Calculations on a single SnS2 sheet placed on a single polar sheet of CuGaP2Se6 (cells: √3×√3 on 1×1, rotation: 30°, strained to fit: polar layer, its dipole: toward SnS2, its contact side: with Cu) with optB86b-vdW (remark: not checked against measurements) yield a VBM relative to the vacuum level above of -5.790 eV and a CBM vs. vacuum (top surface) of -5.346 eV. With r²SCAN with a full core hole, we obtain for an O atom (neighbours Ga at 1.83 Å (which has 4 O), Ga at 1.89 Å (4 O), In at 2.25 Å (6 O)) in amorphous 1:3:6 indium-gallium-zinc oxide (defect-free quenched configuration #5, spectral broadening 1 eV, measured ZnO peak used as the energy calibration standard) (remark: such values missed their lab check; a learned potential made the glass) a leading-edge position of the O K-edge XAS at σ_abs = 0.25 Mb of 532.52 eV, a centre of gravity of the oxygen K-edge X-ray absorption spectrum over 528–548 eV of 538.54 eV, an O K-edge NEXAFS peak position (1st of 2) of 534.3 eV and an E_peak (O K-edge XAS, 2nd of 2 peaks) of 545.5 eV. Calculations on silver atoms randomly occupying tungsten lattice sites in W (tungsten) (space group Im-3m) (N_defects/N_sites = 12.0/100) with r²SCAN on PBEsol geometries yield a rough proportion of the projected density of states (PDOS) at the Fermi energy due to tungsten of 93 % and a rough proportion of the projected density of states (PDOS) at the Fermi energy due to silver of 7 %. With PBEsol on r²SCAN geometries, we obtain for interstitial Y in amorphous LaAlO3 (averaged over the lowest-energy site in each cell) (remark: not checked against measurements; a learned potential made the glass; charge or spin leaves the guest in some cells) a trap level Et − Ev (3+/2+) of 3.03 eV. Calculations on Ga on Hf's site next to Ta on Hf's site in HfZrO4 (space group Pc) (polar orthorhombic phase, Hf and Zr in alternate (001) planes, charge -1, spin 1/2, about C1 symmetry, nucleus: Ta with 7 O at 1.98 to 2.33 Å, part of the defect and with the most spin) with DD-PBE0 on HSE06 geometries yield a N↑ − N↓ in the atom's Voronoi cell of 0.680 electrons. With optB86b-vdW on r²SCAN geometries, we obtain for Au migration by the vacancy mechanism in ZrC (space group Fm-3m) (on C's site, paired with a vacancy of C) (remark: the same calculation in r2SCAN missed its lab check) a Q at fixed vacancy concentration of 3.35 eV. Calculations on gaseous HfF2(NMe2) (name: (dimethylamido)difluorohafnium) with G0W0@ωB97X-D3(BJ)//ωB97X-D3(BJ) (remark: not checked against measurements) yield a binding energy of occupied level 1, counted from the highest, with levels of like energy grouped of 7.0 eV, a binding energy of occupied level 2, counted from the highest, with levels of like energy grouped of 9.2 eV, a binding energy of occupied level 3, counted from the highest, with levels of like energy grouped of 11.9 eV, a binding energy of occupied level 4, counted from the highest, with levels of like energy grouped of 13.6 eV, a binding energy of occupied level 5, counted from the highest, with levels of like energy grouped of 14.3 eV and a binding energy of occupied level 6, counted from the highest, with levels of like energy grouped of 14.4 eV. With PBEsol, we obtain for ruthenium atoms randomly occupying zirconium lattice sites in ZrN (zirconium mononitride) (space group Fm-3m) (12.0 defects per 100 lattice sites, i.e. 24% of the Zr sublattice) a shortest Ru–Ru distance of 2.66 Å, a minimum interatomic distance r_min for Ru-Zr pairs of 2.61 Å, a minimum interatomic distance r_min for Ru-N pairs of 1.94 Å, a shortest Zr–Zr distance of 2.94 Å, a minimum interatomic distance r_min for Zr-N pairs of 2.03 Å and a shortest N–N distance of 2.63 Å. Calculations on the etch step (*O)3Si(OH) + HCl(g) → (*O)2SiCl(OH) + *OH (HCl breaking the Si-O back bond) on amorphous SiO2 with 1.4 free OH per nm² (at the Si that starts bonded to O at 1.62, O at 1.63, O at 1.65 and O at 1.66 Å, whose 1.66 Å bond breaks, 1.45 nm² cell) with r²SCAN+rVV10 (remark: one patch of a glass that a learned potential made; one site of one small amorphous model; the surface is metastable, as it has a lower form; so low a frequency is only rough) yield a lower bound on the imaginary frequency of the transition state of 180 cm⁻¹. With HSE06-D3(BJ) on r²SCAN+rVV10 geometries, we obtain for a heterobilayer of HfSSe over HfS2, stacked AbC CaB, with atomic planes S, Hf, Se from the bottom up in the upper layer (anion positions in capital letters, lowest plane first, strained to remove the lattice mismatch) (remark: not checked against measurements) an electrostatic potential difference (vacuum above minus vacuum below) of -29.6 mV. With r²SCAN+rVV10, we obtain for a C atom (bonded to 2 H, C and Al; one of 2 alike) of intact adsorbed AlEt3 on fluorinated monoclinic HfO2(-111) with a surface F density of 18.3 × 10¹⁴ cm⁻² (adsorbed at a surface density of 0.76 × 10¹⁴ per cm²) (remark: the surface is metastable, as it has a lower form; partly dissociated, with a bond stretched by over 18%; a bond of the surface opens) a shortest C–H bond length of 1.09 Å, a maximum C–H bond length of 1.10 Å, a bond distance R(C–C) of 1.54 Å, a C-Al bond distance of 1.94 Å and a vertical position with respect to the top non-H surface atom prior to adsorption of 1.9 Å. Calculations on an ordered alloy with C on 1 of 8 N sites in TiN (space group Fm-3m) (neutral Ti8N7C cell of symmetry Fm-3m, in tension along [100], other stresses relaxed) with RPBE yield a true tensile stress at 1% strain of 4.56 GPa, a true tensile stress at 2.5% strain of 10.4 GPa, a true tensile stress at 5% strain of 17.5 GPa, a true tensile stress at 7.5% strain of 22.3 GPa, a true tensile stress at 10% strain of 25.2 GPa and a true tensile stress at 12.5% strain of 26.2 GPa.